compound  space group  case  functional  remark  result
Ga2SbO4F2  P42/mnm  -  a learned potential, on a structure that the potential relaxed and DFT didn't  -  equilibrium volume V_0 from ML force field relaxation only (no DFT relaxation) 11.24 Å³/atom; energy of formation ΔE_f from a machine-learned interatomic potential at the geometry optimized with that potential rather than DFT -1.975 eV atom⁻¹; ΔE_MLIP vs. competing phases (MLIP-relaxed, not DFT-relaxed) 278 meV atom⁻¹
Ti3Ta2V4WO20  Cmm2  -  r2SCAN+U  the magnetic order is undecided  net magnetization 0.13 μ_B/atom
Si19C4  P-43n  -  r2SCAN  -  crystal density 2.26 g/cc; E_hull (compound itself excluded from the hull) 290 meV atom⁻¹; cohesive energy E_c 4.99 eV atom⁻¹
MoPO4  Cmcm  temperature: 300  r2SCAN+U  without scattering by spins  maximum directional κ_L at room temperature from the r2SCAN+U phonon Boltzmann transport equation 31.94 W/m-K; directionally averaged isotopically pure lattice thermal conductivity κ_lat at room temperature from the Boltzmann transport equation with r²SCAN+U 26.38 W/m-K; r2SCAN+U phonon thermal conductivity in the a direction at room temperature from Boltzmann transport theory 31.94 W/m-K; lattice thermal conductivity along the b axis at room temperature (BTE, r2SCAN+U) 19.54 W/m-K; κ_L along c at room temperature (r2SCAN+U, phonon BTE) 24.92 W/m-K
Pb2Mn2Si2O9  Pca21  -  r2SCAN+U  -  incompressibility 81 GPa
BaAu2Bi2  I4/mmm  -  r2SCAN+rVV10  -  Drude plasma frequency for E ∥ a 6.68 eV; plasma frequency for light polarized along b 6.68 eV; ω_p,c 2.00 eV; max. eigenvalue of the ω_p tensor 6.68 eV
RaTe  Fm-3m  (100) surface  r2SCAN+rVV10  -  ionization energy 4.44 eV
LiNi2P2  I4/mmm  -  r2SCAN  -  ρ(300 K) for 8 nm × 8 nm wire from r2SCAN 34.0 μΩ cm
Ba2PrAsS2  I4/mmm  -  r2SCAN+rVV10 with independent particles and HSE06's gap, where absorption reaches 1 per μm  by direct transitions alone, 0.06 eV above the indirect gap  photon energy at which the absorption coefficient reaches 1 μm⁻¹ 0.56 eV
Na2LiMgB6C6  Cm  -  r2SCAN  -  cell volume per atom 9.7 Å³/atom
KAu5 (20-21) surface  P6/mmm  -  r2SCAN  -  surface energy per unit area 0.74 J/m^2
NaMo3Tc3Te3Se5  P1  -  r2SCAN+rVV10  -  net magnetization 0.00 μ_B/atom
ScIrSb  F-43m  spin-orbit: if heavy  the bands' velocities (r2SCAN, with PBEsol's spin-orbit correction)  -  Drude plasma frequency from r2SCAN, SOC-corrected where applicable 4.11 eV
CoGe  P-62m  -  phonons alone in PBEsol, at 300 K  -  electron mean free path at room temperature 19.1 nm
Mg2TiAlB8  P6/mmm  spin-orbit: if heavy  r2SCAN  -  300 K resistivity of 8-nm-wide square nanowires from r2SCAN, corrected for spin-orbit interaction where applicable 17.0 μΩ cm
ordered Na1.5Li1.5As  P-3m1  -  r2SCAN  -  theoretical energy gap 1.19 eV
Si2O(BO3)2  P321  -  r2SCAN  -  formation enthalpy -2.77 eV atom⁻¹
Ac3RhO7  Cmcm  -  HSE06  -  theoretical direct band gap 1.29 eV; theoretical SOC-corrected band gap 1.11 eV
Mg5ZrTa2N8  P-1  gap: own, wavelength: 193, period: 100, width: 30, height: 150  r2SCAN, with independent particles  -  n_film(193 nm) 2.21; film k at 193 nm 1.01
LuZrCdTl5  P4/mmm  compare: mixture  PBEsol against the same mixture relaxed again  -  energy above the competing phase assemblage at the GGA-PBEsol level 24 meV atom⁻¹
Cu2MgSiTe4  I-42m  -  r2SCAN+rVV10  -  incompressibility 55 GPa
HfWC2 (10-14) surface  R-3m  -  r2SCAN  -  surface energy per unit area 1.55 J/m^2
ordered Cd0.5Zn0.5S2 (010) surface  P21/c  -  r2SCAN  -  ionization energy 5.37 eV
calcium iron arsenide (CaFe2As2)  P-3m1  (01-11) surface plane  r2SCAN  -  surface energy per unit area 0.48 J/m^2